Calculated properties

* tetragonal Cd₂CuGaSe₄ in I4̄, (110) in-plane biaxial strain of -2.4%: DFT-HSE06 calculated energy gap 1.21 eV
* trigonal S₂Te₂WZr in P3m1, at 2 GPa: rVV10 calculated energy gap 0.00 eV
* Al4Se3S3 in Cm, +1% uniaxial strain along [001]: optB86b-vdW calculated energy gap 1.51 eV
* B20 CoSi in P213, +2.4% uniaxial strain along [110], other dimensions held: r2SCAN+rVV10 calculated energy gap 0.00 eV